Calculated properties

Task: estimate the harmonic transition-state theory on optB88-vdW//rev-vdW-DF2 result for the reaction Mo(N(CH3)2)* + H* → Mo* + HN(CH3)2* on Mo(111) (remark: the same calculation in rev-vdW-DF2 missed its lab check on barriers).
Answer: log10 of the backward rate constant in s⁻¹ (300 °C, per site at unit coverages) 7.8

Task: estimate the r2SCAN+rVV10 result for Na-Ga co-doped wurtzite ZnO with 4.17% Na and 4.17% Ga on the cation sites (no applied stress, one SQS realization with cell contents Zn44Na2Ga2O48).
Answer: effective coordination number of O 3.9 and mean bond length of O 1.964 Å

Q: What does HSE06-D3(BJ)//r2SCAN+rVV10 give for the etch step (*N)2SiF2 + CHF3(g) → (*N)SiF3 + *N(CHF2) (CHF3 breaking the Si-N back bond; once the site has reacted with 1 HF) on amorphous Si3N4 surface with 4.3 F/nm² and 4.3 NH/nm² (1.16 nm² slab cell, reaction at the Si with starting bonds of 1.58 and 1.58 Å to F and 1.72 and 1.74 Å to N, of which the 1.72 Å one is cleaved) (remark: not checked against measurements; one patch of a glass that a learned potential made; one site of one small amorphous model; the surface is metastable, as it has a lower form)?
A: The adsorption energy before reaction (negative if bound) is -0.35 eV and the reaction energy (from the separated reactants to the product, at the best site found) is -0.89 eV.

Task: estimate the ωB97X-D3(BJ) result for gaseous CuCp⁻ (doublet, anion of: (cyclopentadienyl)copper) (remark: a structure keeps a stray imaginary mode).
Answer: shortest Cu-C distance (center to ligand) 2.257 Å and longest Cu-C distance (center to ligand) 2.604 Å